crystal; symmetry; case; functional; remark; result
ZrBeSi; P6_3/mmc; (10-12) face; PET-MAD; -; "NH3 dissociation TS energy from a machine-learning potential on structures it optimized -0.66 eV; E_ads(NH3, molecular) (MLIP energies and geometries) -1.34 eV; NH3 dissociation final-state energy EFS (adjacent fragments, ML potential energies and geometries) -2.24 eV"
cubic LaCoO3; Pm-3m; element: O, temperature: 1200, vacancies: 2; PET-MAD corrected by r2SCAN+U, by classical dynamics; an upper limit; "log10 of the O tracer diffusion coefficient (or its upper bound) at 1200 K with 2% O vacancies, from MD with a DFT-corrected potential -8.46 cm²/s; log₁₀ σ_O (ionic, 1200 K, 2% of O sites vacant, value or upper limit) -2.95 log₁₀ of S/cm"
Sn3Te4; R-3m; -; r2SCAN+rVV10; -; cell volume per atom 32 Å³ per atom
TaAsS2; R-3m; -; r2SCAN meta-GGA; the magnetic order is undecided; "max. atomic moment 0.32 μ_B; Js 0.09 T; magnitude of the spin polarisation of the Fermi-level density of states 61 %; energy gain of the FM state over the most stable alternative spin configuration 0.0 meV per magnetic atom"